We ran DFT-r2SCAN on Sc3Hf2N4 (R-3m) (+1% axial strain along [0001] at fixed cross-section) and found that its mean distance to the nearest neighbour is 2.245 Å, its shortest distance from Sc to its first shell of neighbours is 2.228 Å and its longest distance from Sc to its first shell of neighbours is 2.267 Å.
When Zr2Al3 (Cmcm) is calculated with DFT (LDA), the density of states within about 0.2 eV of the Fermi level is 0.386 states/eV per atom.